- Cs3RbK2P2 (P3m1, no. 156): r2SCAN formation energy from the elements -0.3 eV per atom
- In2F3 (C2/m, no. 12): SevenNet-l3i5 (machine-learned potential) formation energy from the elements -2.1 eV per atom
- SrMgPF (P4/nmm, no. 129): LDA formation energy from the elements -2.2 eV per atom
- SrMg5Pb2O (Cm, no. 8): MACE-MPA-0 (machine-learned potential) formation energy from the elements -0.6 eV per atom